Simulation summary

Task: estimate the r2SCAN-D4//ωB97X-D3(BJ) result for the reactant complex of the gas-phase abstraction Sc(Me-amd)Cp2 + H → Sc(CH3NC(CH2)NCH3)Cp2 + H2 (doublet; Me-amd: N,N'-dimethylacetamidinate) (remark: not checked against measurements).
Answer: enthalpy change from the free reactants at 298 K 0.0 kJ mol⁻¹

Task: estimate the RPBE//r2SCAN+rVV10 result for the etch step ClF3(g) → ClF (near the surface, with no covalent bond to it) + F (held as an anion, near the surface but with no covalent bond to it) + F (on the site's own Si), with the surface's Si-Si parted (the first reaction of ClF3 near the Si-Si dimer bond of (*Si)2(*SiCl)SiCl) on Si(100)-(2×1), with one Cl on each dimer atom (1.18 nm² cell) (remark: not checked against measurements).
Answer: reactant adsorption energy (negative if bound) 0.54 eV

Task: estimate the r2SCAN on HSE06 geometries result for a nearest-neighbor Al_La–Vac_O pair in A-La2O3 (charge +1, spin 1/2, on the O site with 6 La at a mean 2.73 Å, about Cs symmetry, nucleus: O with 1 Al at 1.80 Å and 3 La at 2.52 to 2.68 Å, 5.4 Å from the atom with the most spin, mean of 2 alike) (remark: in a test radical the isotropic part was over 25% off the all-electron value).
Answer: isotropic ¹⁷O HFCC -7.71 MHz and A_dip(¹⁷O) (A∥ = A_iso + 2A_dip) -1.65 MHz

Q: What does HSE06 give for a C_Y center in rhombohedral YOF (atoms exchanged with reservoirs of the pure elements) (remark: a hybrid suits this metal reservoir poorly; not checked against measurements)?
A: The formation energy E_f of the defect with charge -4 for a Fermi level at the top of the valence band is 30.64 eV.

Task: estimate the DD-RSH-CAM result for Pt on Be's site in wurtzite BeO in P63mc.
Answer: d_min(Pt–O), q = 0 2.03 Å, platinum displacement from the lattice site in the 0 charge state 0.17 Å, d_min(Pt–O), q = -1 2.07 Å, platinum displacement from the lattice site in the -1 charge state 0.08 Å, d_min(Pt–O), q = -2 1.98 Å and platinum displacement from the lattice site in the -2 charge state 0.48 Å

Q: What does HSE06 give for a Ni_Mg center in magnesium oxide MgO (charge +1, spin 1/2, about D4h symmetry, nucleus: Mg with 6 O at 2.07 to 2.31 Å, 4.25 Å from the atom with the most spin, mean of 4 alike)?
A: The e²qQ/h for ²⁵Mg is 6.89 MHz, the EFG asymmetry parameter η is 0.01 and the atomic spin population (Voronoi partitioning) is 0.001 electrons.

Task: estimate the r2SCAN+rVV10 result for Rh(111) slab, initially bare, with N surface coverage of 5.4 atoms per square nanometre (surface area of 0.75 nm² per cell) (remark: from a provisional projection; r2SCAN+rVV10's magnetism here may be an artefact).
Answer: avg. ICOHP (Rh–Rh back bonds, intact), before modification, surface Rh binding 1 added N -1.27 eV and average back-bond ICOHP to Rh after surface modification (unbroken bonds, surface Rh with 1 added N) -1.07 eV

Q: What does HSE06 ΔSCF on r2SCAN geometries give for an O atom (of a hydroxyl; neighbours In at 2.17 Å (which has 6 O), In at 2.23 Å (5 O); H at 0.986 Å; 0.99 Å from the defect) at interstitial H (charge -1; as a hydroxyl; nearest metals In at 2.7 Å, In at 2.7 Å, In at 2.7 Å, In at 2.8 Å and Ga at 3.1 Å) in amorphous indium gallium zinc oxide with an atomic ratio of In:Ga:Zn = 3:1:1 (remark: a learned potential made the glass; metals trap two of the electrons, and in HSE06 such forms are almost never as stable as charge +1; includes a lasting rearrangement of the glass; without the cell's charged background, about 0.2 eV higher per unit of positive charge)?
A: The O 1s core-level binding energy shift relative to the O average in the defect-free film is 0.78 eV.

Q: What does HSE06-D3(BJ) on r2SCAN+rVV10 geometries give for a bilayer of WSiGeN4 (N-Ge-N-W-N-Si-N from the bottom) on MoSi2N4 in AbBcBbA CaAbAaC stacking (sites lettered from the bottom, anions in capitals, strained to a common lattice) (remark: not checked against measurements)?
A: The electrostatic potential jump from the vacuum below to the vacuum above is 476.4 mV.

Q: What does r2SCAN give for an O atom (bonded to 1 In and 2 Ga; 2.23 Å from the defect) at an O vacancy with one H 2.7 Å away (charge -1; as H on metal; the missing O was bonded to 1 In and 2 Ga; the metals nearest to the vacant site are Ga at 0.8 Å, In at 2.3 Å, Ga at 2.8 Å, Ga at 3.2 Å and Ga at 3.5 Å) in amorphous In-Ga oxide (In:Ga = 1:2) (remark: such values missed their lab check; a learned potential made the glass; metals trap two of the electrons, and in HSE06 such forms are almost never as stable as charge +1)?
A: The ¹⁷O quadrupolar coupling constant C_Q is 5.56 MHz and the EFG asymmetry parameter η is 0.39.

Q: What does LAK on r2SCAN+rVV10 geometries give for 2H-MoTe2:N (P63/mmc, 6.25% Te-site substitution, [N] = 1.6×10²¹ cm⁻³) (layered bulk, periodic dopants (q = 0), undoped r2SCAN+rVV10 cell, w/o SOC) (remark: not checked against measurements)?
A: The valence-band shift ΔE_v relative to the undoped crystal, aligned at the host cores is -0.310 eV, the remaining spectral weight at the top of the valence band is 63 %, the percentage contribution of nitrogen to the valence band maximum (VBM) is 2.0 %, the CBM energy of the doped crystal relative to the pristine CBM, after alignment at the host cores is 0.175 eV, the band-unfolding weight of the CBM state is 74 % and the N-projected weight of the conduction-band edge is 0.4 %.

Q: What does HSE06 ΔSCF give for an O atom (bonded to 2 Si at 1.62 to 1.64 Å with an angle of 150°; 2.0 Å from the defect's centre; at the Si0.5Ge0.5/SiO2 interface at the channel's lower face) at a Si dangling bond (backed by one Ge, one O and one Si) with added F (charge 0; 0.2 Å into the amorphous SiO2 from the Si0.5Ge0.5/SiO2 interface at the channel's lower face) in a stack of HfO2/SiO2 on Si0.5Ge0.5(001) pseudomorphically strained to Si (remark: atoms' shifts narrowly missed their lab check; one small model of the interface; the alloy is an ordered stand-in)?
A: The O 1s chemical shift relative to the same atom in the absence of the defect is 0.15 eV.

Q: What does r2SCAN ΔSCF on HSE06+D3(BJ) geometries give for a W atom (bonded to 5 S at 2.37 to 2.41 Å; 2.4 Å from the defect's centre; 3.0 Å into the monolayer WS2 from the other interface) at an S vacancy (charge -1; spin moment 1 μB; 1.5 Å into the monolayer WS2 from the interface) in a stack of amorphous HfO2/monolayer WS2 stack (remark: atoms' shifts narrowly missed their lab check; one small model of the interface; the mean of any spin-split line)?
A: The W 4f chemical shift relative to the same atom in the absence of the defect is -0.85 eV.

Q: What does r2SCAN+rVV10 give for a Ru_i center in gallium antimonide GaSb (remark: the guest may have taken a host atom's site)?
A: The d_min(Ru–Ga), q = +2 is 2.45 Å.

Q: What does HSE06-D3(BJ)//r2SCAN+rVV10 give for the reaction O-InMe2* + H → O-InMe* + CH4 (ligand's removal by a hydrogen atom; following O-H* + InMe3 → O-InMe2* + CH4; the grafted In is bonded to one O and one OH of the surface) on α-cristobalite SiO2(101) at a hydroxyl coverage of 4.9 nm⁻² (one OH per silanol Si) (in-plane supercell area of 1.63 nm²)?
A: The theoretical pre-reaction bandgap of the thin slab with surface states included is 5.89 eV, the highest occupied level of the slab relative to the vacuum level before the reaction is -7.14 eV, the lowest unoccupied orbital energy of the unreacted slab on the vacuum scale is -1.25 eV, the theoretical electronic gap of the thin slab model with its surface states following the reaction and release of any volatile product is 2.14 eV, the highest occupied level of the slab relative to the vacuum level after the reaction and removal of any gaseous product is -5.40 eV and the lowest unoccupied energy level of the product slab with respect to vacuum, without any gaseous by-product is -3.26 eV.

Task: estimate the r2SCAN on r2SCAN+rVV10 geometries result for a Si atom (bonded to H and 3 N) of intact adsorbed SiH(NMe2)3 on bare (100)-oriented germanium surface with asymmetric dimers in a primitive (2×2) pattern (adsorbed at a surface density of 0.78 × 10¹⁴ per cm²).
Answer: ground-state Bader charge of Si 2.92 e, q_Bader(Si) with the core hole (hole charge included) 2.51 e and core-hole-induced increase in the adsorbate's Bader electron count (overestimates CT) 0.28

Task: estimate the PBEsol on HSE06 geometries result for a nearest-neighbor Al_Ga–Fe_Ga pair in gallium nitride GaN (charge 0, spin 5/2, about C1 symmetry, nucleus: Ga with 4 N at 1.94 to 1.96 Å, 3.17 Å from the atom with the most spin).
Answer: nuclear quadrupole coupling constant (NQCC) of gallium-69 4.39 MHz and atomic spin population (Voronoi partitioning) 0.013 electrons

Task: estimate the r2SCAN result for self-trapped holes (a peroxide at charge +2) in amorphous In-Ga oxide (In:Ga = 1:5) (remark: a learned potential made the glass; not checked against measurements, and a related check on crystals missed).
Answer: site-to-site standard deviation of the +2/0 thermodynamic transition level (sites at the valence band edge) 0.16 eV and standard deviation of the (+2/0) charge transition level above the VBM, across sites at the top of the valence band 0.12 eV

Task: estimate the r2SCAN on HSE06 geometries result for F on O's site next to Mg on Ti's site in rutile TiO2 in P42/mnm (charge 0, spin 1/2, about C1 symmetry, nucleus: O with 3 Ti at 1.92 to 2.05 Å, 2.77 Å from the atom with the most spin, mean of 2 alike) (remark: this charge is never the stable one; in a test radical the isotropic part was over 25% off the all-electron value).
Answer: isotropic ¹⁷O HFCC -4.28 MHz and A_dip(¹⁷O) (A∥ = A_iso + 2A_dip) -4.27 MHz

Q: What does harmonic transition-state theory on r2SCAN+rVV10//rev-vdW-DF2 give for the decomposition step of surface-bound cyclic CH2CH2CH2CHCH to cyclic CH2CH2CHCHCH plus adsorbed H on Al/Ru-terminated RuAl(110) (remark: the same calculation in rev-vdW-DF2 missed its lab check on barriers; the slab's lower magnetic state isn't used)?
A: The log10 of the forward rate coefficient in s⁻¹ at 200 °C is 11.2, the log10 of the forward rate coefficient in s⁻¹ at 300 °C is 11.5, the log10 of the forward rate coefficient in s⁻¹ at 400 °C is 11.8, the log10 of the reverse rate constant in s⁻¹ at 300 °C, per site at unit coverages is 6.9 and the log10 of the reactive sticking coefficient at 300 °C is 0.0.

Task: estimate the TASK result for O-vacancy defect near the interface between HfO2 and GaN(0001) (1.9 Å inside the a-HfO2 layer, measured from interface 2 with the N-face (000-1) of GaN, site bonded to 2 Hf atoms) (remark: one site in one model; a nearby site is lower; a lower state of another sort isn't counted; includes a wider rearrangement of the stack; not converged with the cell's size; a lower structure may be missing; the same calculation in HSE06 missed its lab check).
Answer: effective U for charge state +1 0.21 eV

Q: What does r2SCAN+rVV10//rev-vdW-DF2 give for Pt(CO) on PtSi(011) (axes b < a < c), Si termination, precovered with 15.8 Si per nm² (in-plane cell area 1.58 nm²) (remark: the same calculation in rev-vdW-DF2 missed its lab check on clean surfaces; the surface itself rearranges; the search may have missed a lower arrangement of the layer)?
A: The ΔE_f [Pt(s), CH4(g), H2O(g), H2(g) reference] is 0.44 eV and the adsorption energy difference from the bare surface (positive if weaker) is -0.85 eV.

Q: What does r2SCAN+rVV10//rev-vdW-DF2 give for gaseous Ti2(OiPr)4Cl4 in the saturated vapor over solid Ti2(OiPr)4Cl4 (molecular solid crystallizing in P21/c, primitive cell containing 2 formula units) (remark: the same calculation in rev-vdW-DF2 missed its lab check on differences between like compounds; melting and decomposition are ignored; a very soft mode may overstate the entropy and pressure)?
A: The mole fraction in the saturated vapor at a total pressure of 1 Torr is 1.4e-05.

Q: What does RPBE//rev-vdW-DF2 give for the reaction WO2Cl2(g) + 2 H2(g) + 2/3 NH3(g) → W(s) + 1/3 N2(g) + 2 HCl(g) + 2 H2O(g) (remark: this method missed its lab check, putting depositions too far uphill)?
A: The ΔE_rxn (electronic) is 1.53 eV, the free energy change of the reaction at 200 °C, 1 bar of each gas is 1.18 eV, the free energy change of the reaction at 300 °C, 1 bar of each gas is 1.07 eV and the free energy change of the reaction at 400 °C, 1 bar of each gas is 0.97 eV.